First-principles data

LAK on r²SCAN geometries gives an O atom (neighbours Ga at 1.82 Å (which has 4 O), Ga at 1.84 Å (4 O), Zn at 1.97 Å (3 O); 2.66 Å from the defect) at an O vacancy (charge 0; the missing O was bonded to 2 Ga and 2 Zn; nearest metals Ga at 1.2 Å, Zn at 1.8 Å, Zn at 1.9 Å, Ga at 2.6 Å and Ga at 2.9 Å) in low-density amorphous structure of InGaZnO4 at 5.53 grams per cubic centimetre (remark: such values missed their lab check; a learned potential made the glass) a quadrupole coupling C_Q of ¹⁷O of 4.16 MHz and a field-gradient asymmetry η of 0.58.